With r²SCAN0, we obtain for LiSrAl$_3$N$_4$ (P$\bar{1}$, no. 2) a formation energy of -1.40 eV/atom.
When KO2 (I4/mmm) is measured, the formation enthalpy is -284.5 kJ/mol, or -0.9829 eV/atom (tetragonal, 298 K). Calculations on tetragonal KO$_2$ with LAK yield a formation energy of -1.00 eV/atom.